{"formula": "Cs4FeO6Ru", "sg": "C2, No. 5", "case": "temperature: 300", "xc": "Boltzmann equation in the hybrid HSE06", "mean relative phonon linewidth at 300 K (BTE, HSE06) [%]": 7.56, "off-diagonal share of the lattice thermal conductivity at 300 K in an HSE06 BTE calculation [%]": 42.38}
{"formula": "Ca2O6V", "sg": "P21/c, No. 14", "case": "temperature: 300", "xc": "Boltzmann equation in the hybrid HSE06", "mean relative phonon linewidth at 300 K (BTE, HSE06) [%]": 24.25}